The neutral strontium vacancy in RhSrGe3 [I4mm] (25-atom simulation cell, with respect to the elemental phases) was studied in HSE06 hybrid DFT (remark: doubtful: it includes the strain energy of another functional's geometry), where its formation energy equals 3.89 eV.